DFT results

We ran ωB97X-D3(BJ) on the gas-phase protolysis Ru(C2H5)Cp(CO)2 + HCOOH → Ru(C2H5)(HCOO)(CO)2 + CpH and found that its ΔS of reaction at 1 bar and 298 K is 4.8 J/(mol K) and its zero-point energy difference (products minus reactants) is -3.2 kJ mol⁻¹.
When H adatom on clean TiN(100) (areal density of adsorbates: 0.86 nm⁻²) is calculated with RPA@PBEsol//r²SCAN+rVV10 (remark: not checked against measurements), the adsorption energy, defined as E(adsorbate/surface) − E(surface) − E(free adsorbate) is -2.05 eV.
When the gas-phase reaction Mg(NHMe)2 → MgH(NHMe) + HN=CH2 is calculated with PBE0-D3(BJ) (remark: not checked against measurements; the saddle lies below the separated products), the enthalpy of activation, ΔH‡, at T = 298 K for one step is 129.3 kJ mol⁻¹ and the entropy of activation at 298 K and 1 bar (one step) is -10 J/(mol K).
We ran ωB97M-V/C-PCM//B3LYP-D4 on the aqueous reaction of water with the SiGe model cluster SiH(GeH3)2-GeH3 that breaks the Si–Ge bond (alternative direct route with no adduct rather than the lowest route found, in neat water with 3 additional explicit waters) (remark: this method missed its lab check; rough, as a constrained structure stands in for a saddle; ωB97M-V's barriers for Ge and SiGe are far above those from measured etch rates) and found that its free energy of activation ΔG_act (25 °C, max. rise from reactants or any prior minimum) is 155.3 kJ mol⁻¹.
When acetylacetone (enol) adsorbed on Ir(111), with a quarter layer of O in fcc hollows (2×2) (molecular adsorption, coverage 0.98 nm⁻²) is calculated with r²SCAN+rVV10 (remark: a bond of the surface opens), the shortest adsorbate–surface C–Ir distance is 2.16 angstrom, the shortest adsorbate–surface O–Ir distance is 2.13 angstrom, the shortest adsorbate–surface C–O distance is 1.35 angstrom, the maximum adsorption-induced C–O bond length change is 0.202 angstrom, the largest C-C bond length change, adsorbed minus free molecule is 0.162 angstrom and the maximum adsorption-induced O–H bond length change is -0.023 angstrom.
We ran r²SCAN+rVV10 on Y/W co-doped tetragonal Hf0.5Zr0.5O2 (P42/nmc) with 12.5% Y and 6.25% W on the cation sites (stress-free, Hf13Zr13Y4W2O64 SQS supercell, one configuration) (remark: the tetragonal cell is distorted, and is tetragonal only on average) and found that its mass per unit volume is 7.957 g/cc and its effective phonon frequency of the polar modes is 227 cm^-1.
When gaseous ZrF3(NH2) (name: amidotrifluorozirconium) is calculated with ωB97M-V without VV10//ωB97X-D3(BJ) (remark: not checked against measurements), the average static electronic dipole polarizability is 6.86 Å³.
We ran rev-vdW-DF2 on SiH2Br adsorbed on Si-terminated tetragonal WSi2(112) and found that its shortest Si_ads–Si_surf distance is 2.35 angstrom, its longest Si-H bond length in the adsorbate is 1.50 angstrom and its internal Si-Br bond length of the adsorbate is 2.26 angstrom.
We ran r²SCAN+rVV10 on wurtzite ZnO alloyed with Cd at 16.7% of the cation sites (stress-free, Zn40Cd8O48 SQS supercell, one configuration, monodomain) (remark: this method missed its lab check) and found that its piezoelectric charge coefficient (d33) is 16.5 pm/V, its piezoelectric charge coefficient (d31) is -8.0 pm/V, its piezoelectric charge coefficient (d15) is -16.9 pm/V and its d33,f of a substrate-clamped film along the c axis is 7.16 pm/V.
When the In(OH)2(H2O)-AsH2 + Br2 reaction in water (In–As bond oxidation, cluster model of InAs) (1 M etchant, +3 explicit H2O, multi-step oxidation) is calculated with ωB97M-V/C-PCM//B3LYP-D4 (remark: this method missed its lab check; the change with temperature is unreliable; another path, with a much lower barrier, may be taken instead; rough, as its top isn't a saddle; the metal has fewer neighbors than in many solids, so may react far more easily than its film; the metal may hold too few waters; ωB97M-V's barriers on metals are below measured ones), the log₁₀(k_TST/s⁻¹) per bond (80 °C, [etchant] = 1 M) is 10.2.
We ran a collision-limit estimate on r²SCAN-D4//PBE0-D3(BJ) on the gas-phase reaction W(C2H4)(CO)5 → W(CO)5 + C2H4 (remark: not checked against measurements) and found that its log10 of the upper-bound first-order rate constant (s⁻¹) in the high-pressure limit at 200 °C is 3.0, its log10 of the upper-bound first-order rate constant (s⁻¹) in the high-pressure limit at 300 °C is 5.6 and its log10 of the upper-bound first-order rate constant (s⁻¹) in the high-pressure limit at 400 °C is 7.4.
We ran HSE06 on a P atom occupying a Si lattice site in HfO4Si in I41/amd, No. 141 (charge -2, spin 1/2, about C1 symmetry, nucleus: O with 2 Hf at 1.93 to 2.01 Å, 2.62 Å from the atom with the most spin) (remark: this charge is never the stable one) and found that its ¹⁷O Fermi contact term is -31.2 MHz, its ¹⁷O axial hyperfine parameter b with A∥ = a + 2b is -3.07 MHz, its ¹⁷O quadrupolar coupling constant C_Q is 1.36 MHz, its η_EFG is 0.33, its Voronoi spin population of the atom is 0.033 electrons and its integrated s spin density inside the atomic PAW sphere is 0.003 electrons.